Computed values

crystal; symmetry; functional; r2SCAN+SOC band gap [eV]
CuS2Br; #14; r2SCAN + spin-orbit coupling; 1.09